LiSr2AsSe (P63/mmc); HSE06 hybrid DFT; computed direct gap E<sub>g</sub>^dir 2.60 eV; computed band gap including spin-orbit coupling 1.94 eV
InCrNbO7 (P-3); r2SCANh; computed direct gap E<sub>g</sub>^dir 3.30 eV; ρ 4.45 g/cc; energy above the convex hull of competing phases 118 meV/atom